Simulation summary

baddeleyite (ZrO<sub>2</sub>), Nb<sub>Zr</sub>-C<sub>O</sub> complex, charge +3, on the O site with 3 Zr at 2.05 to 2.16 Å, atom: Nb with 6 O at 1.96 to 2.29 Å and 1 C at 2.03 Å, part of the defect by PBEsol ΔSCF on r2SCAN geometries (remark: such values missed their lab check, which had only other elements) → Nb 3d core-level shift with respect to Nb_Zr in the +1 charge state -0.48 eV